DFT results

Ni8Y3 (space group Im-3m, #229); r2SCAN; volumetric mass density 7.39 g/cm³; signed distance to the hull of all other phases (positive above) 39 meV/atom; atomisation energy per atom 4.82 eV/atom; DOS at EF 0.90 per eV per atom
InSc8Se6S6 (space group C2/m, #12); r2SCAN; volumetric mass density 4.04 g/cm³; signed distance to the hull of all other phases (positive above) 76 meV/atom; atomisation energy per atom 5.12 eV/atom; DOS at EF 0.34 per eV per atom
AgAlTe2 (silver aluminium telluride) (space group I-42d, #122); r2SCAN; volumetric mass density 5.27 g/cm³; signed distance to the hull of all other phases (positive above) -49 meV/atom; atomisation energy per atom 3.19 eV/atom
VCe6O12 (space group R-3, #148); r2SCAN; volumetric mass density 6.51 g/cm³; signed distance to the hull of all other phases (positive above) 45 meV/atom; atomisation energy per atom 6.87 eV/atom; DOS at EF 1.31 per eV per atom
ZrHfCa3O7 (space group P2_1, #4); r2SCAN; volumetric mass density 5.19 g/cm³; signed distance to the hull of all other phases (positive above) 24 meV/atom; atomisation energy per atom 6.72 eV/atom
Mg9Sb2Te6 (space group P-3m1); r2SCAN+rVV10; volumetric mass density 4.59 g/cm³; signed distance to the hull of all other phases (positive above) 46 meV/atom; atomisation energy per atom 3.00 eV/atom
IrBa3O6 (space group P2_1/c, #14); r2SCAN+rVV10; volumetric mass density 7.31 g/cm³; signed distance to the hull of all other phases (positive above) -38 meV/atom; atomisation energy per atom 5.46 eV/atom
NbHfO4 (space group P-1, #2); r2SCAN; volumetric mass density 8.24 g/cm³; signed distance to the hull of all other phases (positive above) 43 meV/atom; atomisation energy per atom 7.29 eV/atom; DOS at EF 0.07 per eV per atom